Computed values

At the r²SCAN ΔSCF on r²SCAN+rVV10 geometries level, a surface O atom (bonded to 3 Ir, and to Si of the adsorbate; 0.2 Å above the adsorbate-free surface's top heavy atom) beside intact adsorbed SiH2I2 on Ir(111)-(2×2)-O (θ = 1/4, fcc sites) (coverage 0.98 × 10¹⁴ cm⁻²) (remark: its lab check passed, but had no case like this; at best metastable, as a reacted form is lower) shows a core-level O 1s binding energy (from the Fermi level, calibrated to one measured line) of 530.57 eV.

At the PBEsol ΔSCF on r²SCAN+rVV10 geometries level, an O atom (in CO; bonded to C; one of 2 alike) of the adsorbed product of the step Co(C5H5)(CO)* → Co(C5H5)* + CO* (earlier: CoCp(CO)2 dissociates at its bond to CO) on bare Ru(0001) (coverage 0.99 per nm²) (remark: its lab check passed, but had no case like this; not fully relaxed in its magnetic state; may be in another magnetic state; the product may have lower forms) shows a core-level O 1s binding energy (from the Fermi level, calibrated to one measured line) of 531.81 eV.

At the r²SCAN ΔSCF on r²SCAN+rVV10 geometries level, a surface O atom (bonded to H and Si, and to Hf of the adsorbate; donating an H bond to O; level with the adsorbate-free surface's top heavy atom) beside the adsorbed product of the step O-HfCl3* + H2Se → O-HfCl2(SeH)* + HCl (earlier: HfCl4 binds at O-H and loses Cl as HCl) on α-cristobalite SiO2(101) with 4.9 single silanols per nm² (coverage 0.61 per nm²) (remark: its lab check passed, but had no case like this; the product may have lower forms) shows a core-level O 1s binding energy (from the vacuum level of the adsorbate-free surface, calibrated to one measured line) of 539.43 eV, a core-level O 1s binding-energy shift (relative to the substrate's own line) of 1.46 eV, an initial-state part of the O 1s shift (relative to the substrate's own line) of 1.39 eV and a final-state (screening) part of the O 1s shift (relative to the substrate's own line) of 0.07 eV.

At the HSE06 ΔSCF on r²SCAN+rVV10 geometries level, an O atom (bonded to C, and to Hf of the surface) of intact adsorbed CF3COOH on HfO2(-111) (monoclinic, hydroxylated, 2.3 terminal OH nm⁻² + 2.3 bridging OH nm⁻²) (coverage 0.76 × 10¹⁴ cm⁻²) (remark: its lab check passed, but had no case like this; at best metastable, as a reacted form is lower; a bond of the surface opens) shows a core-level O 1s binding energy (from the vacuum level of the adsorbate-free surface, calibrated to one measured line) of 536.29 eV and a core-level O 1s binding-energy shift (relative to the substrate's own line) of 1.10 eV.

At the PBEsol ΔSCF on r²SCAN+rVV10 geometries level, a surface O atom (bonded to 3 Al; 0.7 Å below the surface's top heavy atom) of bare amorphous Al2O3 (remark: one small patch, and a learned potential made the glass) shows a core-level O 1s binding energy (from the vacuum level, calibrated to one measured line) of 536.54 eV and a core-level O 1s binding-energy shift (relative to the substrate's own line) of -0.35 eV.

At the RPBE ΔSCF on r²SCAN+rVV10 geometries level, an O atom (bonded to H and C, and to Mo of the surface) of intact adsorbed BuOH on bare Mo(110) (coverage 0.89 per nm²) (remark: its lab check passed, but had no case like this) shows a core-level O 1s binding energy (from the Fermi level, calibrated to one measured line) of 533.44 eV.

At the r²SCAN ΔSCF on r²SCAN+rVV10 geometries level, a surface O atom (bonded to H, and to C of the adsorbate; 1.3 Å above the adsorbate-free surface's top heavy atom) beside reacted CO (turned into CHO2 (with OH from the slab, on In and Zn)) on amorphous InGaZnO4 with 6.9 OH groups/nm² (coverage 0.86 × 10¹⁴ cm⁻²) (remark: its lab check passed, but had no case like this; one small patch, and a learned potential made the glass; the surface is metastable, as it has a lower form; other products may be lower) shows a core-level O 1s binding energy (from the vacuum level of the adsorbate-free surface, calibrated to one measured line) of 539.06 eV, a core-level O 1s binding-energy shift (relative to the substrate's own line) of 4.51 eV, an initial-state part of the O 1s shift (relative to the substrate's own line) of 2.73 eV and a final-state (screening) part of the O 1s shift (relative to the substrate's own line) of 1.78 eV.

According to PBEsol ΔSCF on r²SCAN+rVV10 geometries, an O atom (bonded to O, and to N of the surface) of intact adsorbed O2 on clean β-Si3N4(0001) surface (coverage 0.67 × 10¹⁴ cm⁻²) (remark: its lab check passed, but had no case like this; the surface is metastable, as it has a lower form; at best metastable, as a reacted form is lower; less sure, as electrons probably drifted into a level that the hole pulls down) has a core-level O 1s binding energy (from the vacuum level of the adsorbate-free surface, calibrated to one measured line) of 539.65 eV.

According to r²SCAN ΔSCF on r²SCAN+rVV10 geometries, an O atom (bonded to C, and to Si of the surface; O-C 1.31 Å, O-surface Si 1.83 Å) of intact adsorbed Mo(CO)6 on pristine p(2×2)-reconstructed Si(100) with buckled dimers (coverage 0.85 × 10¹⁴ cm⁻²) (remark: its lab check passed, but had no case like this; at best metastable, as a reacted form is lower; less sure, as electrons probably drifted into a level that the hole pulls down) has a core-level O 1s binding energy (from the vacuum level of the adsorbate-free surface, calibrated to one measured line) of 537.28 eV.

At the PBEsol ΔSCF on r²SCAN geometries level, an O atom (bonded to 2 Hf at 1.99 Å with an angle of 109°; 2.0 Å from the defect's centre; 1.8 Å into the monoclinic HfO2(010) from the electrode's outer plane) at a W vacancy (in the electrode's outer plane) in a stack of monoclinic HfO2(010) between W(110) electrodes with 5.6 more O per nm² (remark: atoms' shifts narrowly missed their lab check; one small model of the interface; the oxide's binding energies are probably too high) shows a core-level O 1s binding energy (from the Fermi level, calibrated to one measured line) of 530.31 eV.

According to HSE06 ΔSCF on r²SCAN+rVV10 geometries, an O atom (bonded to C, and to Mg of the surface; accepting an H bond from O) of intact adsorbed acetylacetone (enol) on bare MgO (100) substrate (coverage 0.71 × 10¹⁴ cm⁻²) (remark: at best metastable, as a reacted form is lower; less sure, as electrons probably drifted into a level that the hole pulls down) has a core-level O 1s binding energy (from the vacuum level of the adsorbate-free surface, calibrated to one measured line) of 537.06 eV and a core-level O 1s binding-energy shift (relative to the substrate's own line) of 3.36 eV.

At the r²SCAN ΔSCF on r²SCAN+rVV10 geometries level, a surface O atom (bonded to 3 Zr, and to Si of the adsorbate; 0.7 Å below the adsorbate-free surface's top heavy atom) beside reacted SiH2I2 (split into SiH2 (on O and Zr), I (on Zr) and I (with no bond to the surface)) on OH-terminated m-ZrO2(-111) (4.5 bridging OH nm⁻²) (coverage 0.75 × 10¹⁴ cm⁻²) (remark: its lab check passed, but had no case like this; other products may be lower) shows a core-level O 1s binding energy (from the vacuum level of the adsorbate-free surface, calibrated to one measured line) of 535.76 eV, a core-level O 1s binding-energy shift (relative to the substrate's own line) of 1.10 eV, an initial-state part of the O 1s shift (relative to the substrate's own line) of 0.59 eV and a final-state (screening) part of the O 1s shift (relative to the substrate's own line) of 0.51 eV.